Computed values

- ZrSiC2 (P4/mmm): PW91 near-Fermi-level density of states (DOS, window half-width ≈ 0.2 eV) 0.220 states/eV per atom, mean carrier speed at the Fermi energy 6.802 10⁵ m/s